1. wurtzite GaN doped with 16.7% La on the cation sites, single-domain (0001) epitaxial film, 0% biaxial strain, alloy modeled by one Ga40La8N48 SQS: r2SCAN+rVV10 (remark: this method missed its lab check) effective piezoelectric coefficient d33,f of a clamped film along the film normal 3.17 pm/V
2. magnesium- and tantalum-codoped wurtzite AlN, with 16.7% and 8.33% of cation sites occupied, respectively, single-domain (0001) epitaxial film, -2% biaxial strain, alloy modeled by one Al36Mg8Ta4N48 SQS: PBEsol (remark: the same calculation in r2SCAN+rVV10 missed its lab check) effective piezoelectric coefficient d33,f of a clamped film along the film normal 4.47 pm/V
3. Hf0.5Zr0.5O2 (Pca2₁), (101) film, +1% biaxial strain, Hf16Zr16O64 SQS cell, single domain, axis 1 = long axis, axis 3 ∥ P (fluorite reference): r²SCAN (remark: not checked against measurements) effective piezoelectric coefficient d33,f of a clamped film along the film normal -3.46 pm/V
4. polar orthorhombic (Pca21) HfO2 with Gd on 6.25% of the cation sites and compensating vacancies on 1.56% of the O sites, (001) film at +3% biaxial strain, one quasi-random Hf30Gd2O63 cell, single domain, axis 1 the long one and 3 along the polarization as counted from fluorite: r2SCAN+rVV10 (remark: not checked against measurements) effective piezoelectric coefficient d33,f of a clamped film along the film normal -9.15 pm/V
5. wurtzite ZnO doped with 25% Cd on the cation sites, single-domain (0001) epitaxial film, +2% biaxial strain, alloy modeled by one Zn36Cd12O48 SQS: r2SCAN+rVV10 (remark: this method missed its lab check) effective piezoelectric coefficient d33,f of a clamped film along the film normal 12.30 pm/V
6. wurtzite GaN doped with 25% Sc on the cation sites, single-domain (0001) epitaxial film, -1% biaxial strain, alloy modeled by one Ga36Sc12N48 SQS: r2SCAN+rVV10 (remark: this method missed its lab check) effective piezoelectric coefficient d33,f of a clamped film along the film normal 4.25 pm/V
7. polar orthorhombic (Pca21) HfO2 with Ba on 3.12% of the cation sites and compensating vacancies on 1.56% of the O sites, (111) film at +2% biaxial strain, one quasi-random Hf31BaO63 cell, single domain, axis 1 the long one and 3 along the polarization as counted from fluorite: LDA (remark: not checked against measurements) effective piezoelectric coefficient d33,f of a clamped film along the film normal -0.92 pm/V
8. polar orthorhombic (Pca21) Hf0.5Zr0.5O2 with Ti on 6.25% of the cation sites, (001) film, -2% biaxial strain, Hf15Zr15Ti2O64 SQS cell, single domain, axis 1 = long axis, axis 3 ∥ P (fluorite reference): LDA (remark: not checked against measurements) effective piezoelectric coefficient d33,f of a clamped film along the film normal -2.36 pm/V